DFT results

formula & symmetry & method & remark & result \\
\hline
K2H2P2O6·2H2O & P21/c & r²SCAN & - & C44 20.2 GPa; C55 14.5 GPa; C66 12.6 GPa; C15 4.1 GPa; C25 2.6 GPa; C35 4.7 GPa \\
V2Ru5SiB2 & P4/mbm & r²SCAN & - & average Bader volume of V 9.7 Å^3; average Bader volume of Ru 15.1 Å^3; average Bader volume of Si 9.8 Å^3; average Bader volume of B 6.8 Å^3 \\
Ru2Rh5Pt5 & C2/m, #12 & r²SCAN & - & volume per atom 14.4 Å3/atom \\
wesselsite (strontium copper tetrasilicate) & - & r²SCAN+U & - & Cu 3d orbital occupancy per atom 9.2; normalized first moment of the occupied Cu 3d projected density of states about the VBM -3.09 eV; Si 3p orbital occupancy per atom 0.9; normalized first moment of the occupied Si 3p projected density of states about the VBM -5.42 eV; O 2p orbital occupancy per atom 5.2; normalized first moment of the occupied O 2p projected density of states about the VBM -3.42 eV \\
Ca3Hg2 & P4/mbm, #127 & r²SCAN & metallic, and in good metals electrons carry most of the heat & ratio of bulk to shear moduli (K/G) 3.12; compressional wave velocity 2.92 km/s; S-wave velocity VS 1.39 km/s; vm 1.56 km/s; θD 149 K; minimum lattice contribution to the thermal conductivity 0.33 W/mK \\
Ag2ZnGeSe4 & I-4 & r²SCAN shifted to the HSE06 gap & - & long-wavelength refractive index 2.76; ε∞ 7.64; optical constant n at 589 nm 3.13; optical birefringence (λ → ∞) 0.023; refractive-index anisotropy at 589 nm 0.109; lowest photon energy with direct absorption coefficient α_dir ≥ 1 μm⁻¹ 1.39 eV \\
CoPd2Cu & P4/mmm, #123 & r²SCAN & - & computed electronic band gap 0.00 eV \\
RbAg(SO4)2 & P-1, #2 & r²SCAN & - & principal EFG component Vzz at the Rb site -2.74 ×10²¹ V/m²; quadrupole asymmetry parameter for rubidium 0.52; unsigned quadrupole coupling constant (QCC) of Rb 8.83 MHz; highest-frequency Rb NQR line 4.61 MHz; principal EFG component Vzz at the Ag site -4.87 ×10²¹ V/m²; quadrupole asymmetry parameter for silver 0.04 \\
ScNiIrGa & I-4m2 & r²SCAN & - & Sc 3d orbital occupancy per atom 2.0; scandium 3d band centre (filled states only, Fermi level at zero) -2.88 eV; Ni 3d orbital occupancy per atom 8.9; nickel 3d band centre (filled states only, Fermi level at zero) -2.07 eV; Ir 5d orbital occupancy per atom 8.1; iridium 5d band centre (filled states only, Fermi level at zero) -3.03 eV \\
Ba4BiTe3 & Pm-3m, #221 & r²SCAN+rVV10 & - & heat of formation -1.77 eV/atom \\
Ca2WMoO6 & C2/m, #12 & r²SCAN+U & - & density of states effective mass for electrons 0.71 m_e; effective density of states in the conduction band at 300 K 1.5e+19 cm^-3; energy difference from the first conduction band to the next with the same spin 0.14 eV; energy of the opposite-spin conduction band minimum above the CBM 0.68 eV; hole effective mass mp* 2.9 m_e; mdh* 3.7 m_e \\
RhIrPt2 & P4mm, #99 & r²SCAN & - & principal EFG component Vzz at the Rh site -1.16 ×10²¹ V/m²; quadrupole asymmetry parameter for rhodium 0.00 \\
SrLa2O4 & Cmcm, #63 & r²SCAN & - & principal EFG component Vzz at the Sr site 7.06 ×10²¹ V/m²; quadrupole asymmetry parameter for strontium 0.86; unsigned quadrupole coupling constant (QCC) of Sr 52.0 MHz; highest-frequency Sr NQR line 8.13 MHz; principal EFG component Vzz at the La site -13.8 ×10²¹ V/m²; quadrupole asymmetry parameter for lanthanum 0.75 \\
NbPtSi & P-62m, #189 & r²SCAN & - & unscreened plasma energy of the conduction electrons 2.61 eV; minimum principal-axis bare plasma energy ħω_p,min 2.49 eV; lowest volume plasmon energy Ep 21.21 eV; solar absorptance at zero transmittance 47 %; daylight transmission at 10 nm thickness 22 %; hyperbolic bandwidth 0.00 eV \\
TlSr2SbO6 & P21/c, #14 & r²SCAN & - & principal EFG component Vzz at the Sb site 1.00 ×10²¹ V/m²; quadrupole asymmetry parameter for antimony 0.40; unsigned quadrupole coupling constant (QCC) of Sb 13.2 MHz; highest-frequency Sb NQR line 3.83 MHz \\
TiSe3 & P21/m & GW (G0W0@HSE06) & - & computed lowest direct bandgap 0.81 eV; quasiparticle weight at the valence band maximum 0.76; renormalisation factor Z at the conduction-band minimum 0.77; computed band-gap energy (incl. SOC) 0.69 eV; computed lowest direct bandgap including spin-orbit interaction 0.77 eV \\
Sr3PtP4 & Immm, #71 & r²SCAN & - & Sr 4d partial density of states at the Fermi level per eV per Sr atom 0.12; Pt 5d partial density of states at the Fermi level per eV per Pt atom 0.22; P 3p partial density of states at the Fermi level per eV per P atom 0.16 \\
ordered VI0.5Br2.5 & P1, #1 & r²SCAN+U+rVV10 & - & net magnetization 0.00 μB/atom \\
Zr2IrPt3Si4 & P-4m2 & r²SCAN & - & R(450 nm) 53 %; R(550 nm) 52 %; R(633 nm) 51 %; R(650 nm) 51 % \\
Be2PH & Pm & HSE06 & - & computed electronic band gap 3.06 eV \\
Y6Zn5Si & Cmmm, #65 & r²SCAN & - & average Bader volume of Y 17.3 Å^3; average Bader volume of Zn 26.6 Å^3; average Bader volume of Si 31.7 Å^3 \\
TiMo4Cr & C2/m, #12 & r²SCAN & - & principal EFG component Vzz at the Ti site 0.35 ×10²¹ V/m²; quadrupole asymmetry parameter for titanium 0.71; unsigned quadrupole coupling constant (QCC) of Ti 2.09 MHz; highest-frequency Ti NQR line 0.423 MHz; principal EFG component Vzz at the Cr site -0.20 ×10²¹ V/m²; quadrupole asymmetry parameter for chromium 0.47 \\
Mn2NiCuSb2 & R3m & r²SCAN+SOC & - & magnetocrystalline anisotropy constant 0.19 MJ/m³; magnetocrystalline anisotropy energy 0.062 meV per magnetic atom; μ₀H_a 0.48 T; hardness parameter κ 0.50; upper limit of the energy product 189 kJ/m³; spin part of the magnetisation 0.98 T \\
Y3Zn9Si2 & Immm, #71 & r²SCAN & - & Im ε_inter at ħω = 0.5 eV 62; Im ε_inter at ħω = 0.75 eV 52; Im ε_inter at ħω = 1 eV 41; Im ε_inter at ħω = 1.25 eV 30; Im ε_inter at ħω = 1.5 eV 24; Im ε_inter at ħω = 2 eV 23 \\
ZrTaGa2 & Pnma, #62 & r²SCAN & - & Drude plasma frequency 3.31 eV; Fermi velocity vF (rms) 4.34 ×10⁵ m/s; ρ0λ product 20.7 ×10⁻¹⁶ Ω m²; lowest plasma frequency ωp 2.78 eV; max. plasma freq. 4.16 eV; ρ0λ along the best axis 13.1 ×10⁻¹⁶ Ω m² \\
LaPtAg & Pnma, #62 & r²SCAN & - & Ag 4d orbital occupancy per atom 9.8; silver 4d band centre (filled states only, Fermi level at zero) -4.90 eV \\
Sr2Ca2Ni3C5 & C2/m, #12 & r²SCAN & - & unsigned quadrupole coupling constant (QCC) of Ca 3.78 MHz; highest-frequency Ca NQR line 0.782 MHz \\
NbSbF10 & P-1 & r²SCAN+rVV10 shifted to the HSE06 gap & - & long-wavelength refractive index 1.51; ε∞ 2.30; optical constant n at 589 nm 1.53; optical birefringence (λ → ∞) 0.048; refractive-index anisotropy at 589 nm 0.051; Abbe value 64 \\
MgHfPd6 & P4/mmm & r²SCAN & - & volume per atom 15.5 Å3/atom \\
Li4ScPu3Se8 & R-3m, #166 & r²SCAN & - & principal EFG component Vzz at the Sc site -0.121 ×10²¹ V/m²; quadrupole asymmetry parameter for scandium 0.00; unsigned quadrupole coupling constant (QCC) of Sc 0.642 MHz; highest-frequency Sc NQR line 0.138 MHz \\
Li2GdScF8 & I-4, #82 & r²SCAN & - & density of states effective mass for electrons 29 m_e; effective density of states in the conduction band at 300 K 4e+21 cm^-3; energy difference from the first conduction band to the next with the same spin 0.00 eV; energy of the opposite-spin conduction band minimum above the CBM 0.23 eV; hole effective mass mp* 17 m_e; mdh* 14 m_e \\
ScHfN2 & P4/mmm, #123 & r²SCAN & - & daylight transmission at 10 nm thickness 89 %; hyperbolic bandwidth 0.00 eV; ⟨ε2^inter⟩ (800–2500 nm) 0.90 \\